Simulation summary

Task: estimate the B3LYP result for ScGaAl2N4 in P-42m (+0.8% biaxial strain in the (001) plane).
Answer: theoretical smallest direct gap 5.147 eV

Q: What does GGA-PBEsol give for Cd2MgS2Se in P3m1 (-2.4% biaxial strain in (11-20), no Poisson relaxation)?
A: The energy relative to the unstrained cell is 12.75 meV/atom and the mean in-plane stress, positive in tension is -3.308 GPa.

Task: estimate the GGA-PBE result for In2Ga3N5 in C2.
Answer: mean distance from the N site to its 4 nearest neighbours 2.058 Å

Q: What does revTPSS give for ordered Cd2PbS1.5Se1.5 in P3m1?
A: The theoretical smallest direct gap is 1.457 eV.

Task: estimate the GGA-PBE result for As4BaFe2 in Fddd.
Answer: magnetic moment 0.00 μB per atom

Task: estimate the GGA-PBEsol result for ordered Sn0.25Si0.25Ge0.5 in Cm (remark: doubtful: it includes the strain energy of another functional's geometry).
Answer: energy relative to the Cm order with 61% unlike pairs 21.77 meV/atom

Q: What does GGA-PBE give for ZrNb2V3N6 in P3m1 (+2% uniaxial strain along [0001], other dimensions held)?
A: The mean distance to the nearest neighbour is 2.151 Å, the shortest distance from N to its first shell of neighbours is 2.086 Å and the longest distance from N to its first shell of neighbours is 2.536 Å.

Q: What does GGA-PBE give for In2NdNi9 in P4/mbm?
A: The volume is 13.8 Å³ per atom.

Q: What does PET-OMat-S (machine-learned potential) give for Al2As5Ga4P in Cm (remark: without LO-TO splitting)?
A: The highest zone-center phonon is 401 cm⁻¹.

Task: estimate the PET-MAD-S 1.6 (machine-learned potential) result for Ga2N5Sc2Y in R-3m.
Answer: formation energy -1.31 eV per atom

Q: What does GFN1-xTB (tight binding) give for zinc-blende copper(I) chloride ([110] axis strained uniaxially by +4.5%)?
A: The lowest optical phonon at the zone centre (negative if imaginary) is 206.6 cm⁻¹.

Task: estimate the SevenNet-l3i5 (machine-learned potential) result for Cu2IN2Sc in I-4m2 (remark: without LO-TO splitting).
Answer: highest zone-center phonon 498 cm⁻¹